{"formula": "MgPd6Au2 intermetallic", "sg": "P42/mnm", "xc": "r2SCAN", "CIE 1976 lightness": 83, "a* coordinate in CIELAB color space": 0.00, "b*": 6, "CIELAB chroma C*": 6}
{"formula": "Sr2BiV3O11", "sg": "P-1", "xc": "r2SCAN", "stiffness matrix element C11 [GPa]": 140, "stiffness matrix element C12 [GPa]": 37.9, "stiffness matrix element C13 [GPa]": 47.3, "stiffness matrix element C22 [GPa]": 128, "stiffness matrix element C23 [GPa]": 44.4, "stiffness matrix element C33 [GPa]": 107}
{"formula": "HfTaCr intermetallic", "sg": "Imma", "xc": "r2SCAN", "calculated band gap including spin-orbit coupling [eV]": 0.00}
{"formula": "lithium actinium platinum germanide LiAcPt2Ge2", "sg": "P-3m1", "xc": "r2SCAN", "calculated bandgap energy [eV]": 0.00}
{"formula": "Rb2K2CdSb2", "sg": "R-3m", "xc": "r²SCAN+rVV10 shifted to the HSE06 gap", "ordinary refractive index at 589 nm": 2.53, "n (E ∥ c, λ = 589 nm)": 3.97}
{"formula": "NaIr2Ga2 intermetallic", "sg": "P4/mbm", "xc": "r2SCAN", "calculated bandgap energy [eV]": 0.00}
{"formula": "AsHO5Te", "sg": "P21/c", "xc": "r²SCAN+rVV10 shifted to the HSE06 gap", "E_onset (direct absorption, α = 1/μm) [eV]": 4.96, "calculated blueshift of the absorption onset from the bandgap [eV]": 0.33, "E_onset (direct absorption, α = 10/μm) [eV]": 5.23, "optical absorption coefficient for vertical transitions at a wavelength of 589 nm [per μm]": 0.00, "ideal solar cell efficiency for a 0.5 μm thick absorber with direct absorption only [%]": 0.0}
{"formula": "KPbSnBr6", "sg": "P-31c", "xc": "r²SCAN+rVV10", "formation energy relative to the convex hull [meV per atom]": 95, "E_coh per atom [eV/atom]": 2.90, "density [g/cm^3]": 4.28, "spin-orbit-corrected formation energy per atom [eV/atom]": -1.041}